First-principles data

At the r2SCAN level, In2Cu [C2/c] shows a density of electronic states g(E) within roughly 0.2 eV on either side of the Fermi level of 0.311 states/eV per atom, a direction-averaged Drude plasma frequency of 7.971 eV and a bulk resistivity × MFP, directional mean of 10.01 10⁻¹⁶ Ω m².